DFT results

| crystal | symmetry | system | theory | average DOS within approximately ±0.4 eV of the Fermi level [states/eV per atom] |
|---|---|---|---|---|
| cobalt platinum nickel silicide CoPt2Ni3Si6 | P4mm | +0.5% biaxial strain parallel to (001) | PW91 | 0.276 |